First-principles data

Measurements on Ag on ZrO2 find a work of adhesion of 0.43 J/m² (liquid metal).
Task: estimate the r2SCAN+rVV10 result for Ag(111) on ZrO2(100) (polar orthorhombic hafnia structure) (remark: this method failed a lab check: a work of adhesion's change between two substrates).
Answer: W_sep 0.670 J/m2, W_adh (upper limit 2 × metal surface energy) 0.672 J/m2 and Young's contact angle 117 deg

Q: What does r2SCAN with HSE06 band edges give for InAlP2(001) with an Er overlayer (remark: this method failed a lab check: a barrier's change between two contacts on one III–V crystal; this method failed a lab check: a barrier's change between two nitrides or other such compounds on Si or Ge; 4f levels left out)?
A: The Schottky barrier height for electrons is 0.661 eV and the Schottky barrier height for holes is 1.57 eV.

Q: What does r2SCAN+rVV10 with HSE06 band edges give for a hexagonal Sr(10-10)/tetragonal BaWO4(112) stack, coincidence cell 3 (remark: this method failed a lab check: a barrier's change between two metals on one substrate)?
A: The Schottky barrier height for electrons is 0.428 eV and the Schottky barrier height for holes is 5.79 eV.

Task: estimate the r2SCAN meta-GGA result for the Mg3Se2S (33-1) surface (Cc).
Answer: surface energy per unit area 0.58 J/m2